Computed values

Compound	Case	Method	Remark	Result
clean Si(001)-2×1	reaction AsH3(g) → AsH2* + H* (dissociative adsorption) at the two atoms of one dimer (bare Ge and bare Ge), 2.36 nm² cell	transition-state theory on r2SCAN+rVV10	this method missed its lab check on barriers; the adsorbed state is at another site	log10[k(400 °C)/s⁻¹], starting from the adsorbed state 7.1; log10[k(600 °C)/s⁻¹], starting from the adsorbed state 8.3; log10[k(800 °C)/s⁻¹], starting from the adsorbed state 9.1; log10[k(1000 °C)/s⁻¹], starting from the adsorbed state 9.7
α-cristobalite SiO2(101) with 4.9 single silanols per nm²	etch step (*O)3SiBr + HF(g) + H2O(g) → (*O)2SiBrF + *OH + H2O(g) (HF breaking the Si-O back bond, with H2O as the proton's relay), 1.63 nm² cell	transition-state theory on HSE06-D3(BJ)//r2SCAN+rVV10 with a CCSD(T) cluster correction	r2SCAN+rVV10 missed its lab check on barriers; the products lie above the transition state	log base 10 of the per-second reaction rate constant of the adsorbed species at 25 °C -14.6; log base 10 of the per-second reaction rate constant of the adsorbed species at 250 °C -3.1; log base 10 of the per-second reaction rate constant of the adsorbed species at 600 °C 3.0
unpassivated Si(100) surface, p(2×2) reconstruction with buckled dimers	etch step (*Si)2(*SiCl)SiCl → (*Si)2SiCl2 + *Si (Cl moving from its neighbour; once the site has reacted with 1 Cl2), 1.18 nm² cell	transition-state theory on r2SCAN+rVV10	this method missed its lab check on barriers	log10 k for crossing the barrier at 25 °C (k in s⁻¹) -17.8; log10 k for crossing the barrier at 250 °C (k in s⁻¹) -4.6; log10 k for crossing the barrier at 600 °C (k in s⁻¹) 2.4